Q: What does LDA on r2SCAN+rVV10 geometries give for a ferroelectric Pca2_1 Hf$_{0.5}$Zr$_{0.5}$O$_{2}$(001) film sandwiched between Mo(110) electrodes under short-circuit conditions (8 cation planes thick, ordered alloy, bcc Mo strained to fit the film, abrupt single-domain model, polarization counted from cubic fluorite, with Mg in place of all the outermost cations and 1 O removed for each outermost cation at its top interface, at the bottom electrode) (remark: the same calculation in r2SCAN+rVV10 missed its lab check; includes any change in the interface's bonding)?
A: The change in the electron barrier on polarization switching (pointing away from the electrode minus toward it) is 0.29 eV.

Q: What does PBEsol with a finer k-mesh on r2SCAN+rVV10 geometries give for a shorted capacitor of polar (Pca21) Hf0.5Zr0.5O2 (111) between Pt(111) electrodes (6 cation planes thick, ordered alloy, fcc Pt strained to fit the film, abrupt single-domain model, polarization counted from cubic fluorite, with 1/2 N added for each outermost cation at its top interface, at the top electrode) (remark: the same calculation in r2SCAN+rVV10 missed its lab check; an electrode reconstructed; includes any change in the interface's bonding)?
A: The change in the electron barrier on polarization switching (pointing away from the electrode minus toward it) is 0.69 eV.